DFT results

Hf2Ta2C3N [Pmmm], neutral Hf vacancy (next to 6 C), 32-atom cell by HSEsol => mean density of states in a window of roughly ±0.4 eV centred on E_F 0.163 states/eV per atom
Bi2IrLiO6 [R3] by rMS-RPBEl => mean density of states in a window of roughly ±0.4 eV centred on E_F 0.450 states/eV per atom
Ba11Sr3 [C2/m], lanthanum on the strontium site (12-fold site), 1 in 6 by r2SCAN+SOC => mean density of states in a window of roughly ±0.4 eV centred on E_F 1.742 states/eV per atom
FeCo6NiPd [Cm] by DFT (r2SCAN) => mean density of states in a window of roughly ±0.4 eV centred on E_F 0.804 states/eV per atom, spin polarisation of the electronic states near the Fermi level -67.38 %, maximum atom-resolved spin moment 2.996 μ_B, mixing energy relative to FeCo6Pd2 and FeCo6Ni2 in the C2/m structure 3.252 meV atom⁻¹
Hf5Te4 [I4/m] by DFT (r2SCAN) => mean density of states in a window of roughly ±0.4 eV centred on E_F 0.549 states/eV per atom
Ta3B2As [P63/mmc], neutral B-on-As antisite, 36-atom cell by DFT (r2SCAN) => mean density of states in a window of roughly ±0.4 eV centred on E_F 0.277 states/eV per atom
Hf5Si3 [P63/mcm], lead on the silicon site, 1 in 12 by DFT-PBEsol => mean density of states in a window of roughly ±0.4 eV centred on E_F 0.502 states/eV per atom
AgCu [R-3m], cadmium on the silver site (site 3 of 3), 20% Cd by DFT-PBEsol => mean density of states in a window of roughly ±0.4 eV centred on E_F 0.288 states/eV per atom
AgAu4Sn3Sr2 [P-4m2], neutral vacancy on the gold sublattice (site 2 of 3), 30-atom cell by DFT (LDA) => mean density of states in a window of roughly ±0.4 eV centred on E_F 0.425 states/eV per atom
Ga5IrZr [P4/mmm], neutral iridium-on-gallium antisite defect (11-fold site), 28-atom cell by hybrid DFT (HSE06) => mean density of states in a window of roughly ±0.4 eV centred on E_F 0.267 states/eV per atom
B2BaRh3 [P6/mmm], gold on the rhodium site, 1 in 18 by DFT (r2SCAN) => mean density of states in a window of roughly ±0.4 eV centred on E_F 0.339 states/eV per atom
C15 TiCo2 [Fd-3m] by vdW-DF2 => mean density of states in a window of roughly ±0.4 eV centred on E_F 1.604 states/eV per atom